Simulation summary

transition-state theory on HSE06-D3(BJ)//r²SCAN+rVV10 with a CCSD(T) cluster correction predicts that the etch step (*O)2(*SiH)SiH + HCl(g) → (*O)(*SiH)SiHCl + *OH (HCl breaking the Si-O back bond; O inserted in two of its back bonds) on H-terminated Si(100)-(2×1) (one H per dimer atom) (lateral cell size: 1.18 nm²) (remark: r2SCAN+rVV10 missed its lab check on barriers) has a log10 of the rate of crossing the barrier in s⁻¹ (from the gas at 1 Torr, per free site, 25 °C) of -7.4, a log10 of the rate of crossing the barrier in s⁻¹ (from the gas at 1 Torr, per free site, 250 °C) of -3.3, a log10 of the rate of crossing the barrier in s⁻¹ (from the gas at 1 Torr, per free site, 600 °C) of -1.0, a log10 of the rate constant of crossing the barrier in s⁻¹ (from the adsorbed state, 25 °C) of -2.0, a log10 of the rate constant of crossing the barrier in s⁻¹ (from the adsorbed state, 250 °C) of 3.8 and a log10 of the rate constant of crossing the barrier in s⁻¹ (from the adsorbed state, 600 °C) of 6.9.
transition-state theory on HSE06-D3(BJ)//r²SCAN+rVV10 with a ωB97M-V cluster correction gives the etch step (*O)3Si(CH3) + HF(g) → (*O)2SiF(CH3) + *OH (HF breaking the Si-O back bond) on a-SiO2 with a surface Si-CH3 concentration of 4.1 × 10¹⁴ cm⁻² (reaction site: Si, initial bonds to O: 1.61, 1.64 and 1.66 Å, to C: 1.84 Å, bond broken: 1.66 Å, cell area: 1.45 nm²) (remark: r2SCAN+rVV10 missed its lab check on barriers; may include the release of crowding strain; one patch of a glass that a learned potential made; one site of one small amorphous model) a log10 of the rate of crossing the barrier in s⁻¹ (from the gas at 1 Torr, per free site, 25 °C) of -12.5, a log10 of the rate of crossing the barrier in s⁻¹ (from the gas at 1 Torr, per free site, 250 °C) of -6.0, a log10 of the rate of crossing the barrier in s⁻¹ (from the gas at 1 Torr, per free site, 600 °C) of -2.5, a log10 of the rate constant of crossing the barrier in s⁻¹ (from the adsorbed state, 25 °C) of -8.9, a log10 of the rate constant of crossing the barrier in s⁻¹ (from the adsorbed state, 250 °C) of 0.0 and a log10 of the rate constant of crossing the barrier in s⁻¹ (from the adsorbed state, 600 °C) of 4.7.